Experimentally, bulk MgWO4 (wolframite, P2/c) has a band gap of 4.06 eV (direct, optical absorption). Within PBE0@PBE, the (001) facet of wolframite-type MgWO4 (P2/c, monoclinic) (slab thickness = 4.9 Å) is found to have a computed Eg^dir of 7.027 eV.
Within HSE12s, the (100) facet of ordered W0.5Mo0.5 (P4/nmm, tetragonal) (slab thickness = 4.4 Å) (remark: doubtful) is found to have a N(E) within ~0.2 eV of EF of 0.755 states/eV per atom.
The (010) facet of Ag2CuZn3 (Cmmm, orthorhombic) (slab thickness = 6.3 Å) was studied in HSE12 (remark: doubtful: it includes the strain energy of another functional's geometry), where its surface energy equals 1.11 J/m2.
The (0001) facet of Sr3RhN3 (P63/m, hexagonal) (slab thickness = 13.1 Å) was studied in r2SCAN, where its N(E) within ~0.2 eV of EF equals 0.818 states/eV per atom.